{"formula": "Ir₂MgSi", "sg": "Fm3̄m, cubic", "case": "neutral Ir-on-Mg antisite defect, 32-atom cell, from the pure elements", "xc": "DFT (r2SCAN)", "formation energy [eV]": 3.4}